Simulation summary

compound	theory	enthalpy of formation [eV per atom]
C14 LaOs₂	PET-OMat (a learned potential that was trained on PBE), at its own relaxed structure and not DFT's	-0.06